Calculated properties

Within r2SCAN meta-GGA, Cu2Al2TeS3 (101) [C2] is found to have a γ_surf of 0.53 J/m². The (210) surface of Gd2TiO5 [Pnma] was studied in r2SCAN+U, where its NH3 adsorption energy at a metal or metalloid cation site equals -1.07 eV.